First-principles data

At the rev-vdW-DF2 level, Mn2CP2O2 [C2/m] shows an average P-site bond length (first coordination sphere) of 1.629 Å.
According to DFT (r2SCAN), monoclinic Mg<sub>2</sub>P<sub>4</sub>Sr<sub>3</sub> [C2/m] has an average P-site bond length (first coordination sphere) of 2.525 Å.
According to DFT (r2SCAN), monoclinic Bi<sub>2</sub>Ni<sub>2</sub>P<sub>2</sub>Pd<sub>2</sub>Zr<sub>3</sub> [Pm] has an average P-site bond length (first coordination sphere) of 2.436 Å.
According to HSE06+D3, monoclinic PS<sub>2</sub> [C2/m] has an average P-site bond length (first coordination sphere) of 2.080 Å.
At the HSE06+D3 level, CH7P7O4 [Pc] shows an average P-site bond length (first coordination sphere) of 1.634 Å.
According to rVV10, triclinic C<sub>10</sub>H<sub>5</sub>ClF<sub>2</sub>P<sub>2</sub>OS [P-1] (remark: doubtful: the result may have an error that comes from the set-up or the analysis) has an average P-site bond length (first coordination sphere) of 1.644 Å.